Relaxed structures from a DFT study of F on O's site next to Ti on Hf's site in HfO2 (P21/c)

They can include metastable forms and reference structures, such as a clean host or a free molecule. Learned potentials proposed many of the starting structures, and made any amorphous part.

A periodic cell (FHf47O95Ti, charge -1, net moment 2 μB), relaxed in HSE06:
144
Lattice="-4.2489 10.3633 -5.2169 4.2489 10.3633 5.2169 11.0918 -5.1816 -5.2374" pbc="T T T"
Hf 7.753 5.395 -8.934
O 6.183 6.517 -7.97
O 6.659 3.848 -7.746
O 6.639 9.033 -7.73
O 8.494 6.058 -7.059
O 8.474 0.864 -7.037
O 3.374 6.058 -7.046
O 8.473 11.221 -7.042
Hf 5.09 4.965 -6.763
Hf 5.066 10.16 -6.754
Hf 7.296 2.376 -6.317
Hf 2.196 7.553 -6.312
Hf 7.306 7.553 -6.32
O 9.032 -1.724 -6.037
O 3.912 3.467 -6.041
O 9.023 3.454 -6.048
O 9.024 8.643 -6.044
O -1.214 8.652 -6.017
O 3.906 8.653 -6.037
O 10.836 -3.939 -5.361
O 5.739 6.44 -5.363
O 10.856 6.438 -5.355
O 5.743 1.249 -5.342
O 10.852 1.245 -5.345
O 0.628 6.45 -5.341
O 0.593 11.629 -5.333
O 5.732 11.617 -5.341
O 10.848 11.616 -5.343
O 6.222 3.932 -5.158
O 1.107 9.113 -5.113
O 6.223 9.109 -5.118
O 8.059 6.896 -4.452
O -2.173 12.089 -4.451
O 8.046 1.726 -4.432
O 2.955 6.897 -4.438
O 2.933 12.074 -4.43
O 8.048 12.079 -4.432
Hf 9.768 2.809 -4.15
Hf 9.754 -2.363 -4.139
Hf 4.659 2.832 -4.126
Hf -0.452 7.975 -4.136
Hf 4.669 7.993 -4.139
Hf 9.756 7.983 -4.15
Hf -0.423 13.151 -4.083
Hf 4.636 13.175 -4.144
Hf 9.766 13.166 -4.149
Hf 6.86 0.231 -3.7
Hf 11.992 0.213 -3.716
Hf 1.817 5.393 -3.657
Hf 6.859 5.387 -3.694
Hf 11.986 5.391 -3.714
Hf 1.773 10.576 -3.705
Hf 6.866 10.58 -3.699
Hf 11.981 10.577 -3.706
Hf 6.87 15.759 -3.71
O 8.582 -0.861 -3.429
O 3.461 4.256 -3.424
O 8.626 4.33 -3.442
O -1.63 9.489 -3.413
O 3.477 9.49 -3.415
O 8.587 9.49 -3.424
O 3.464 14.664 -3.411
O 8.593 14.675 -3.438
O 5.371 6.583 -2.764
O 5.276 1.325 -2.724
O 10.418 1.335 -2.738
O 0.16 6.505 -2.73
O 10.433 6.522 -2.741
O 0.196 11.699 -2.72
O 5.304 11.713 -2.728
O 10.417 11.702 -2.736
O 5.312 16.88 -2.733
O 5.911 3.812 -2.59
O 5.78 -1.331 -2.502
O 0.665 3.82 -2.489
O 10.914 3.842 -2.507
O 0.676 9.023 -2.501
O 10.896 9.032 -2.505
O 5.788 9.062 -2.496
O 0.663 14.201 -2.479
O 5.785 14.223 -2.506
O 2.5 0.904 -1.817
O 7.602 0.888 -1.821
O 12.727 6.045 -1.816
O 2.475 6.068 -1.82
O 7.654 6.068 -1.835
O 2.501 11.241 -1.813
O 7.62 11.246 -1.825
O 2.501 16.424 -1.827
Ti 4.314 5.031 -1.605
Hf 4.217 -0.213 -1.527
Hf -0.891 4.976 -1.528
Hf 9.335 4.966 -1.544
Hf -0.888 10.131 -1.518
Hf 9.323 10.142 -1.529
Hf 4.225 10.15 -1.522
Hf -0.895 15.332 -1.519
Hf 4.219 15.339 -1.531
Hf 1.232 2.321 -1.1
Hf 6.401 2.425 -1.109
Hf 11.543 2.366 -1.1
Hf 1.35 7.529 -1.097
Hf 6.421 7.524 -1.098
Hf 11.556 7.559 -1.101
Hf 1.332 12.736 -1.073
Hf 6.443 12.749 -1.09
Hf 1.328 17.913 -1.089
O 13.269 3.44 -0.825
F 2.981 3.455 -0.805
O 8.153 3.473 -0.81
O 3.045 8.656 -0.801
O 8.149 8.653 -0.803
O 3.034 13.841 -0.796
O 10.002 6.435 -0.129
O 4.903 6.507 -0.054
O 4.865 11.634 -0.116
O 0.249 3.909 0.112
O 5.333 3.871 0.144
O 10.469 3.918 0.101
O 0.229 9.115 0.118
O 5.362 9.134 0.103
O 10.471 9.104 0.104
O 0.236 14.289 0.122
O 5.348 14.291 0.107
O 0.237 19.469 0.107
O 2.061 6.91 0.815
O 7.229 6.858 0.778
O 12.299 6.906 0.791
O 2.073 12.083 0.805
O 7.192 12.062 0.776
O 2.067 17.26 0.8
Hf 3.807 7.965 1.067
Hf 8.896 7.987 1.07
Hf 3.792 13.182 1.076
Hf 5.986 5.397 1.486
Hf 6.013 10.582 1.506
O 2.615 4.295 1.788
O 2.61 9.493 1.804
O 7.711 9.478 1.813
O 2.605 14.671 1.809
O 4.429 6.5 2.513
O 4.425 11.683 2.495
O 4.923 9.015 2.713
Hf 3.336 10.114 3.678

A periodic cell (FHf47O95Ti, charge +1), relaxed in HSE06:
144
Lattice="-4.2489 10.3633 -5.2169 4.2489 10.3633 5.2169 11.0918 -5.1816 -5.2374" pbc="T T T"
Hf 7.675 5.317 -8.881
O 6.155 6.511 -7.951
O 6.66 3.866 -7.726
O 6.663 9.024 -7.735
O 8.478 6.076 -7.077
O 8.51 11.212 -7.086
O 8.482 0.873 -7.039
O 3.364 6.06 -7.041
Hf 5.085 10.144 -6.756
Hf 5.06 4.972 -6.735
Hf 7.305 2.372 -6.303
Hf 2.187 7.567 -6.316
Hf 7.3 7.561 -6.309
O 9.046 -1.729 -6.037
O 3.893 3.477 -6.004
O 9.021 3.484 -6.043
O 3.907 8.648 -6.03
O -1.212 8.653 -6.022
O 9.015 8.656 -6.028
O 10.853 6.436 -5.375
O 5.741 11.62 -5.358
O 10.979 -3.925 -5.319
O 10.861 1.244 -5.348
O 5.738 1.255 -5.338
O 5.735 6.438 -5.336
O 0.62 6.452 -5.338
O 0.61 11.649 -5.332
O 10.853 11.603 -5.35
O 6.21 3.92 -5.102
O 1.1 9.121 -5.116
O 6.215 9.104 -5.117
O 8.054 12.054 -4.462
O 8.06 1.713 -4.441
O 2.938 6.89 -4.428
O 8.056 6.884 -4.44
F -2.085 12.084 -4.362
O 2.947 12.078 -4.432
Hf 9.763 7.987 -4.15
Hf 9.741 13.149 -4.157
Hf 9.767 -2.375 -4.145
Hf 4.643 2.803 -4.128
Hf 9.769 2.811 -4.149
Hf -0.463 7.998 -4.144
Hf 4.64 7.995 -4.135
Hf 4.657 13.174 -4.148
Ti -0.347 13.307 -4.099
Hf 6.873 0.214 -3.709
Hf 12.001 0.201 -3.729
Hf 1.759 5.406 -3.704
Hf 6.865 5.4 -3.694
Hf 11.994 5.396 -3.72
Hf 1.73 10.615 -3.719
Hf 6.866 10.573 -3.706
Hf 11.986 10.58 -3.712
Hf 6.873 15.757 -3.713
O 8.595 -0.879 -3.427
O 3.445 4.273 -3.367
O 8.581 4.298 -3.416
O -1.647 9.527 -3.438
O 3.454 9.497 -3.423
O 8.583 9.48 -3.417
O 3.484 14.681 -3.417
O 8.589 14.656 -3.413
O 10.445 1.321 -2.757
O 0.162 11.821 -2.798
O 5.309 1.334 -2.73
O 0.198 6.528 -2.727
O 5.294 6.514 -2.722
O 10.434 6.513 -2.746
O 5.302 11.697 -2.736
O 10.424 11.71 -2.733
O 5.311 16.884 -2.735
O 5.787 -1.325 -2.507
O 0.679 3.847 -2.497
O 10.899 3.842 -2.518
O 5.769 3.854 -2.465
O 5.774 9.033 -2.504
O 10.904 9.033 -2.516
O 0.647 9.061 -2.505
O 0.689 14.236 -2.519
O 5.792 14.211 -2.508
O 2.494 0.891 -1.782
O 7.625 0.881 -1.828
O 2.493 6.042 -1.805
O 7.625 6.07 -1.823
O 12.752 6.06 -1.831
O 2.463 11.231 -1.822
O 7.625 11.253 -1.833
O 2.507 16.423 -1.805
Hf 4.217 -0.197 -1.52
Hf -0.9 4.974 -1.527
Hf 4.197 4.956 -1.503
Hf 9.333 4.963 -1.537
Hf 9.332 10.148 -1.538
Hf -0.905 10.166 -1.534
Hf 4.199 10.152 -1.542
Hf -0.874 15.315 -1.517
Hf 4.23 15.332 -1.531
Hf 1.329 2.422 -1.133
Hf 6.437 2.36 -1.088
Hf 11.561 2.36 -1.123
Hf 1.321 7.566 -1.092
Hf 6.439 7.562 -1.095
Hf 11.56 7.554 -1.106
Hf 1.32 12.749 -1.106
Hf 6.435 12.735 -1.095
Hf 1.328 17.921 -1.083
O 8.138 3.484 -0.8
O 13.271 3.457 -0.83
O 3.037 8.642 -0.805
O 8.153 8.66 -0.804
O 3.042 13.827 -0.817
O 3.069 3.429 -0.682
O 4.889 6.422 -0.115
O 9.997 6.44 -0.129
O 4.865 11.621 -0.126
O 0.273 3.904 0.115
O 10.476 3.917 0.09
O 0.244 9.1 0.112
O 5.345 9.107 0.11
O 10.479 9.104 0.096
O 0.245 14.284 0.105
O 5.348 14.296 0.106
O 0.218 19.451 0.123
O 5.312 3.895 0.187
O 2.093 6.865 0.783
O 7.19 6.917 0.795
O 12.325 6.878 0.771
O 2.067 12.081 0.786
O 7.179 12.075 0.794
O 2.064 17.279 0.81
Hf 3.791 7.986 1.082
Hf 8.904 8.001 1.077
Hf 3.777 13.168 1.064
Hf 6.03 5.42 1.532
Hf 6.005 10.575 1.519
O 2.674 4.181 1.777
O 2.616 9.484 1.813
O 7.723 9.503 1.81
O 2.62 14.683 1.802
O 4.442 6.519 2.495
O 4.441 11.709 2.492
O 4.923 9.035 2.728
Hf 3.363 10.147 3.693

A periodic cell (FHf47O95Ti, net moment 1 μB), relaxed in HSE06:
144
Lattice="-4.2489 10.3633 -5.2169 4.2489 10.3633 5.2169 11.0918 -5.1816 -5.2374" pbc="T T T"
Hf 7.675 5.313 -8.884
O 6.156 6.508 -7.953
O 6.66 3.857 -7.733
O 6.65 9.02 -7.731
O 8.473 6.065 -7.07
O 8.479 0.865 -7.04
O 3.363 6.055 -7.034
O 8.491 11.23 -7.047
Hf 5.083 10.152 -6.758
Hf 5.064 4.97 -6.741
Hf 7.314 2.371 -6.306
Hf 2.187 7.567 -6.312
Hf 7.302 7.558 -6.309
O 9.027 3.471 -6.051
O 9.041 -1.726 -6.036
O 3.9 3.467 -6.017
O -1.206 8.642 -6.025
O 3.91 8.644 -6.031
O 9.012 8.645 -6.02
O 10.858 1.248 -5.356
O 10.853 11.608 -5.35
O 10.957 -3.929 -5.322
O 5.74 1.255 -5.337
O 0.623 6.446 -5.338
O 5.735 6.436 -5.338
O 10.846 6.439 -5.349
O 0.634 11.623 -5.336
O 5.741 11.618 -5.348
O 6.217 3.922 -5.122
O 1.102 9.111 -5.11
O 6.216 9.105 -5.114
O 8.057 1.716 -4.438
O 2.937 6.897 -4.423
O 8.051 6.891 -4.432
F -2.135 12.079 -4.365
O 2.949 12.084 -4.426
O 8.044 12.07 -4.442
Hf 9.777 2.806 -4.154
Hf 9.746 13.144 -4.161
Hf 9.77 -2.372 -4.145
Hf 4.651 2.804 -4.135
Hf -0.461 7.992 -4.141
Hf 4.644 7.996 -4.134
Hf 9.765 7.987 -4.148
Ti -0.365 13.24 -4.149
Hf 4.656 13.173 -4.147
Hf 6.871 0.216 -3.701
Hf 12.032 0.193 -3.708
Hf 1.764 5.404 -3.702
Hf 6.868 5.394 -3.7
Hf 11.992 5.4 -3.716
Hf 1.732 10.617 -3.705
Hf 6.868 10.573 -3.703
Hf 11.981 10.577 -3.719
Hf 6.873 15.757 -3.709
O 8.591 -0.877 -3.429
O 3.462 4.292 -3.395
O 8.591 4.305 -3.427
O -1.644 9.525 -3.442
O 3.463 9.495 -3.419
O 8.587 9.488 -3.415
O 3.492 14.685 -3.426
O 8.595 14.664 -3.418
O 5.302 1.334 -2.729
O 10.431 1.329 -2.745
O 0.194 6.516 -2.73
O 5.302 6.515 -2.725
O 10.432 6.517 -2.735
O 0.182 11.728 -2.723
O 5.309 11.698 -2.732
O 10.422 11.705 -2.733
O 5.313 16.884 -2.734
O 5.785 -1.328 -2.503
O 0.677 3.847 -2.504
O 5.782 3.846 -2.512
O 10.904 3.847 -2.518
O 0.655 9.035 -2.504
O 5.782 9.031 -2.503
O 10.903 9.032 -2.511
O 0.705 14.231 -2.505
O 5.795 14.211 -2.506
O 2.487 0.875 -1.771
O 7.619 0.874 -1.825
O 2.492 6.038 -1.8
O 7.62 6.057 -1.819
O 12.749 6.062 -1.825
O 2.5 11.243 -1.817
O 7.621 11.243 -1.819
O 2.508 16.417 -1.809
Hf 4.222 -0.202 -1.515
Hf 4.214 4.946 -1.506
Hf -0.898 4.976 -1.525
Hf 9.333 4.962 -1.539
Hf 4.206 10.15 -1.538
Hf 9.332 10.146 -1.533
Hf -0.885 10.175 -1.538
Hf -0.888 15.303 -1.546
Hf 4.222 15.332 -1.536
Hf 1.328 2.426 -1.137
Hf 6.428 2.379 -1.081
Hf 11.551 2.367 -1.117
Hf 1.325 7.559 -1.09
Hf 6.435 7.554 -1.091
Hf 11.557 7.556 -1.1
Hf 1.312 12.746 -1.114
Hf 6.434 12.736 -1.092
Hf 1.33 17.909 -1.091
O 3.066 3.423 -0.754
O 8.167 3.46 -0.817
O 13.269 3.461 -0.828
O 3.041 8.644 -0.807
O 8.154 8.649 -0.808
O 3.048 13.823 -0.819
O 4.867 6.442 -0.117
O 9.994 6.439 -0.125
O 4.871 11.62 -0.121
O 0.268 3.903 0.111
O 5.387 3.938 0.084
O 10.478 3.924 0.095
O 0.246 9.11 0.109
O 5.352 9.111 0.112
O 10.472 9.103 0.102
O 0.241 14.279 0.111
O 5.353 14.294 0.106
O 0.223 19.451 0.119
O 2.073 6.905 0.799
O 7.181 6.905 0.795
O 12.319 6.885 0.779
O 2.067 12.082 0.789
O 7.178 12.082 0.804
O 2.065 17.272 0.808
Hf 3.791 7.987 1.083
Hf 8.893 7.992 1.078
Hf 3.774 13.169 1.06
Hf 6 5.384 1.513
Hf 6.006 10.576 1.524
O 2.631 4.277 1.816
O 2.622 9.499 1.812
O 7.724 9.503 1.806
O 2.617 14.681 1.8
O 4.446 6.524 2.493
O 4.442 11.712 2.492
O 4.924 9.036 2.728
Hf 3.363 10.148 3.696

A periodic cell (FHf47O95Ti, net moment 1 μB), relaxed in HSE06:
144
Lattice="-4.2489 10.3633 -5.2169 4.2489 10.3633 5.2169 11.0918 -5.1816 -5.2374" pbc="T T T"
Hf 7.755 5.397 -8.933
O 6.183 6.517 -7.965
O 6.658 3.851 -7.736
O 6.644 9.032 -7.731
O 8.498 6.062 -7.06
O 8.483 11.226 -7.051
O 8.484 0.872 -7.045
O 3.376 6.063 -7.047
Hf 5.089 4.968 -6.759
Hf 5.071 10.157 -6.754
Hf 7.302 2.375 -6.317
Hf 2.193 7.555 -6.314
Hf 7.31 7.557 -6.321
O 9.031 -1.725 -6.038
O 3.9 3.489 -6.011
O 9.023 3.461 -6.039
O 3.906 8.649 -6.029
O 9.027 8.645 -6.043
O -1.208 8.655 -6.019
O 10.839 -3.94 -5.362
O 10.859 1.243 -5.35
O 10.858 6.43 -5.352
O 10.856 11.616 -5.356
O 5.74 1.258 -5.341
O 0.627 6.446 -5.341
O 5.741 6.439 -5.35
O 0.597 11.635 -5.337
O 5.732 11.621 -5.343
O 6.222 3.926 -5.13
O 1.108 9.115 -5.113
O 6.222 9.109 -5.121
O -2.168 12.094 -4.46
O 8.053 1.718 -4.435
O 2.946 6.892 -4.428
O 8.054 6.899 -4.443
O 2.917 12.094 -4.424
O 8.053 12.074 -4.439
Hf 9.772 2.803 -4.151
Hf 9.768 13.167 -4.15
Hf 9.753 -2.368 -4.138
Hf 4.655 2.832 -4.121
Hf -0.449 7.979 -4.138
Hf 4.662 7.989 -4.145
Hf 9.763 7.986 -4.15
Hf -0.425 13.147 -4.088
Hf 4.642 13.172 -4.144
Hf 6.865 0.228 -3.702
Hf 11.992 0.208 -3.717
Hf 1.792 5.386 -3.678
Hf 6.872 5.388 -3.702
Hf 11.988 5.388 -3.717
Hf 1.773 10.575 -3.704
Hf 6.874 10.58 -3.705
Hf 11.988 10.578 -3.715
Hf 6.872 15.758 -3.709
O 8.581 -0.868 -3.424
O 3.472 4.284 -3.359
O 8.604 4.312 -3.431
O -1.628 9.491 -3.414
O 3.483 9.496 -3.424
O 8.591 9.489 -3.422
O 3.466 14.672 -3.423
O 8.587 14.664 -3.424
O 5.294 1.346 -2.725
O 10.422 1.332 -2.74
O 0.208 6.502 -2.724
O 5.319 6.532 -2.734
O 10.427 6.517 -2.742
O 0.198 11.699 -2.721
O 5.305 11.702 -2.731
O 10.424 11.701 -2.74
O 5.31 16.881 -2.734
O 5.781 -1.328 -2.502
O 0.669 3.822 -2.492
O 10.906 3.843 -2.513
O 5.824 3.867 -2.525
O 0.679 9.019 -2.501
O 5.791 9.037 -2.508
O 10.903 9.031 -2.511
O 0.674 14.199 -2.496
O 5.781 14.216 -2.507
O 2.506 0.912 -1.821
O 7.605 0.888 -1.817
O 2.526 6.019 -1.801
O 12.73 6.043 -1.828
O 7.635 6.068 -1.83
O 2.502 11.228 -1.81
O 7.624 11.249 -1.825
O 2.499 16.417 -1.827
Ti 4.277 5.09 -1.629
Hf 4.217 -0.21 -1.529
Hf -0.895 4.968 -1.526
Hf 9.336 4.966 -1.541
Hf -0.886 10.131 -1.52
Hf 4.228 10.149 -1.531
Hf 9.335 10.149 -1.533
Hf -0.891 15.329 -1.528
Hf 4.216 15.338 -1.536
Hf 1.23 2.322 -1.103
Hf 6.41 2.417 -1.105
Hf 11.547 2.365 -1.104
Hf 1.354 7.529 -1.094
Hf 6.442 7.552 -1.098
Hf 11.556 7.555 -1.105
Hf 1.335 12.733 -1.076
Hf 6.446 12.747 -1.091
Hf 1.334 17.915 -1.094
O 13.267 3.447 -0.823
F 2.986 3.488 -0.825
O 8.146 3.476 -0.81
O 3.057 8.634 -0.819
O 8.158 8.658 -0.803
O 3.045 13.829 -0.804
O 4.907 6.443 -0.128
O 9.993 6.438 -0.129
O 4.875 11.626 -0.118
O 0.249 3.906 0.11
O 5.282 3.91 0.091
O 10.467 3.92 0.097
O 0.246 9.096 0.11
O 5.361 9.117 0.101
O 10.475 9.107 0.102
O 0.243 14.285 0.113
O 5.356 14.293 0.111
O 0.24 19.468 0.11
O 2.074 6.896 0.799
O 7.198 6.893 0.79
O 12.301 6.897 0.784
O 2.076 12.079 0.802
O 7.19 12.081 0.787
O 2.077 17.261 0.796
Hf 3.803 7.968 1.062
Hf 8.902 7.991 1.073
Hf 3.79 13.175 1.074
Hf 5.993 5.393 1.482
Hf 6.015 10.582 1.508
O 2.617 4.291 1.784
O 2.614 9.477 1.796
O 7.72 9.493 1.808
O 2.615 14.675 1.804
O 4.439 6.502 2.483
O 4.426 11.682 2.494
O 4.926 9.019 2.711
Hf 3.339 10.114 3.679
